| formula | symmetry | case | method | remark | result |
|---|---|---|---|---|---|
| Sr2TaNbO6 | P4/mmm | neutral Nb on the Sr site, 40-atom cell | hybrid DFT (HSE06) | - | density of states N(E) averaged over approximately E_F ± 0.4 eV 0.151 states/eV per atom |
| Ni8Si | I4/mmm | neutral vacant Ni site (next to 11 Ni and 1 Si), 27-atom cell | DFT-PBEsol | - | density of states N(E) averaged over approximately E_F ± 0.4 eV 1.440 states/eV per atom; degree of spin polarisation around E_F -25.55 %; total magnetic moment per cell 5.954 μ_B; largest atomic spin magnetic moment 0.324 μ_B |
| Sc5Te2 | Cmcm | neutral Sc vacancy (site 2 of 5), 28-atom cell | DFT (LDA) | - | density of states N(E) averaged over approximately E_F ± 0.4 eV 1.050 states/eV per atom |
| ZrCo4Pd | F-43m | neutral C interstitial, 24-atom cell | hybrid DFT (HSE06) | - | density of states N(E) averaged over approximately E_F ± 0.4 eV 0.312 states/eV per atom; degree of spin polarisation around E_F 8.02 %; total magnetic moment per cell 30.01 μ_B; largest atomic spin magnetic moment 2.180 μ_B |
| Y2Zn4GaAl3 | P-4m2 | - | DFT-PBEsol | - | density of states N(E) averaged over approximately E_F ± 0.4 eV 0.241 states/eV per atom |
| SrPdGe3 | I4mm | - | hybrid DFT (HSE06) | - | density of states N(E) averaged over approximately E_F ± 0.4 eV 0.287 states/eV per atom |
| PtPd3Te8 | P-3m1 | - | DFT-PBEsol | - | density of states N(E) averaged over approximately E_F ± 0.4 eV 0.451 states/eV per atom |
| Cu5Sn | F-43m | Cd substitutional on Sn, 1 in 4 | LAK | - | density of states N(E) averaged over approximately E_F ± 0.4 eV 0.360 states/eV per atom |
| TaWS2Se2 | R3m | As substitutional on S (next to 3 W), 12.5% As | HSE06+D3(BJ) | doubtful: the cells may differ in a second way, such as a distortion that only some of them made, so their differences needn't come from the stated change | density of states N(E) averaged over approximately E_F ± 0.4 eV 0.353 states/eV per atom |
| Ti2Ni | Fd-3m | W substitutional on Ti (6-fold site), 1 in 16 | DFT-PBEsol | - | density of states N(E) averaged over approximately E_F ± 0.4 eV 1.438 states/eV per atom |
| Sn8Ge4Pb3Si | Pm | - | DFT (LDA) | - | density of states N(E) averaged over approximately E_F ± 0.4 eV 0.151 states/eV per atom |
| HfWN2 | P-6 | - | DFT-PBEsol | - | density of states N(E) averaged over approximately E_F ± 0.4 eV 0.163 states/eV per atom |
| Ta2Ti6Si5Ge3 | Pm | Mo substitutional on Ta (next to 3 Ge, 5 Si, 2 Ta and 2 Ti), 1 in 4 | vdW-DF-cx | - | density of states N(E) averaged over approximately E_F ± 0.4 eV 0.622 states/eV per atom |
| VSnS3Se | Ima2 | Cl substituting for Se, 25% Cl | r2SCAN+rVV10 | - | density of states N(E) averaged over approximately E_F ± 0.4 eV 0.365 states/eV per atom; degree of spin polarisation around E_F 77.15 %; total magnetic moment per cell 5.002 μ_B; largest atomic spin magnetic moment 1.492 μ_B |
| TaW3S2Se6 | P3m1 | As substitutional on S (site 2 of 2), 1 in 6 | DFT (LDA) | - | density of states N(E) averaged over approximately E_F ± 0.4 eV 0.309 states/eV per atom |
| Cs2PdCuCl6 | I4/mmm | S substitutional on Cl (next to 1 Cu), 1 in 24 | hybrid DFT (HSE06) | - | density of states N(E) averaged over approximately E_F ± 0.4 eV 0.283 states/eV per atom |